Simulation summary

rearranged form of bare β-Ga2O3(010), after adsorbing 5.1 HF per nm², reaction HF(g) → HF(surface, split or whole), 1.37 nm² cell by RPBE//r²SCAN+rVV10 (remark: not checked against measurements; a rebuilt layer, which a real surface needn't reach) => average reaction energy from zero to this coverage -1.24 eV, average reaction energy from 2.9 per nm² to this coverage -0.95 eV
Al(110) surface carrying 6.7 adsorbed chlorine atoms per nm², with no termination before adsorption, reaction HCl(g) → Cl(surface) + 1/2 H2(g), surface unit cell of 0.90 nm² by rev-vdW-DF2//r²SCAN+rVV10 (remark: r2SCAN+rVV10 missed its lab check) => average reaction energy from zero to this coverage -1.43 eV